Calculated properties

trigonal ordered Ga0.75Al0.25As (space group P3m1, no. 156) ([0001] axis strained by +1.5%, remaining dimensions unchanged) was studied in DFT-PBEsol, where its wavenumber of the lowest-lying optical phonon at the Brillouin zone centre (negative if imaginary) equals 47.92 cm^-1.
rhombohedral ordered ZnS0.5Te0.5 (space group R3m, no. 160) (-0.8% isotropic strain within the (0001) plane) was studied in Stillinger-Weber (force field), where its wavenumber of the lowest-lying optical phonon at the Brillouin zone centre (negative if imaginary) equals 84.73 cm^-1.
rhombohedral ordered AlP0.5As0.5 (space group R3m, no. 160) was studied in DFT-PBEsol, where its wavenumber of the lowest-lying optical phonon at the Brillouin zone centre (negative if imaginary) equals 85.12 cm^-1.
Within DFT (LDA), a sheet of ordered GeS0.5Se0.5 (uniaxially strained by +2% along a shortest lattice vector) is found to have a wavenumber of the lowest-lying optical phonon at the Brillouin zone centre (negative if imaginary) of 67.57 cm^-1.
Within DFT-PBE, HfPtSn (space group F-43m) is found to have a wavenumber of the lowest-lying optical phonon at the Brillouin zone centre (negative if imaginary) of 146.4 cm^-1, a relative permittivity ε_r (electronic contribution, averaged over directions) of 16.60, an isotropically averaged refractive index n(λ → ∞) of 4.075 and a linear birefringence (e-ray index minus o-ray index) of 0.000.
Within DFT-PBE, double perovskite Ba2NiMoO6 (space group Fm-3m) (remark: not the ground state) is found to have a wavenumber of the lowest-lying optical phonon at the Brillouin zone centre (negative if imaginary) of 114.5 cm^-1.
trigonal ordered AlP0.5Sb0.5 (space group P3m1, no. 156) (lattice parameters set to Al2AsSb values) was studied in DFT (LDA), where its wavenumber of the lowest-lying optical phonon at the Brillouin zone centre (negative if imaginary) equals 75.21 cm^-1.
Within DFT-PBEsol, hexagonal Be3 Na2 S4 (space group P-6m2, no. 187) (+2.4% (0001) biaxial strain, out-of-plane dimension fixed) is found to have a wavenumber of the lowest-lying optical phonon at the Brillouin zone centre (negative if imaginary) of 71.26 cm^-1, a relative permittivity ε_r (electronic contribution, averaged over directions) of 3.776, an isotropically averaged refractive index n(λ → ∞) of 1.943 and a linear birefringence (e-ray index minus o-ray index) of -0.324.